Q: What does r2SCAN+rVV10 give for K3AcBi2S6 in C2/m?
A: The vibrational free energy (50 K) is 26 meV/atom, the vibrational free energy (100 K) is 21 meV/atom, the vibrational free energy (200 K) is -2 meV/atom, the vibrational free energy (298 K) is -36 meV/atom, the vibrational free energy (600 K) is -183 meV/atom and the vibrational free energy (1000 K) is -438 meV/atom.

Q: What does DFT-r2SCAN give for Zn2(SeO3)F2 in Pnma?
A: The rms displacement along one axis at 298 K (Zn) is 0.085 Å, the rms displacement along one axis at 298 K (Se) is 0.077 Å, the rms displacement along one axis at 298 K (O) is 0.096 Å and the rms displacement along one axis at 298 K (F) is 0.102 Å.

Task: estimate the r2SCAN + SOC result for ordered Mg2Ge0.5Si0.5 in P4/mmm (remark: The undoped crystal's own electrons and holes change the coefficient by 10 μV/K or more up to 10¹⁹ per cm³ at 600 K and up to 10²⁰ at 900 K, and the second set's often at heavier doping and lower temperature too. Those values hang on the gap, and on giving electrons and holes the same relaxation time. r2SCAN usually makes a gap too narrow. HSE06 gives these bands a gap of 0.39 eV).
Answer: undoped Seebeck coefficient with scattering by density of states (300 K) -469 μV/K, undoped Seebeck coefficient with scattering by density of states (600 K) -242 μV/K and undoped Seebeck coefficient with scattering by density of states (900 K) -164 μV/K

Task: estimate the HSE06 + SOC result for free carriers (electrons) in K2NaAlP2 in Ibam.
Answer: Seebeck coefficient at 900 K (doping 1e+18 per cm³) -614 μV/K, Seebeck coefficient at 900 K (doping 1e+19 per cm³) -418 μV/K, Seebeck coefficient at 900 K (doping 1e+20 per cm³) -236 μV/K and Seebeck coefficient at 900 K (doping 1e+21 per cm³) -93 μV/K

Q: What does r2SCAN + SOC give for free carriers (electrons) in MgInGaF6 in P312?
A: The Seebeck coefficient at 300 K (doping 1e+18 per cm³) is -588 μV/K, the Seebeck coefficient at 300 K (doping 1e+19 per cm³) is -391 μV/K, the Seebeck coefficient at 300 K (doping 1e+20 per cm³) is -201 μV/K and the Seebeck coefficient at 300 K (doping 1e+21 per cm³) is -62 μV/K.

Task: estimate the r2SCAN+rVV10 and HSE06 result for K6CoSe4 in P6_3mc.
Answer: static dielectric constant 7

Task: estimate the DFT-HSE06 result for CaAuF4 in I4/mcm.
Answer: electronic permittivity 2.65, refractive index 1.63, birefringence 0.086, reflectance below the gap 0.057 and electronic polarisability 7.16 Å³ per formula unit

Task: estimate the DFT-r2SCAN result for orthorhombic Naples yellow in Ima2 (T = 300 K).
Answer: lattice thermal conductivity within one 100 nm grain (a) 1.6 W/(m K), lattice thermal conductivity within one 100 nm grain (b) 1.4 W/(m K) and lattice thermal conductivity within one 100 nm grain (c) 1.4 W/(m K)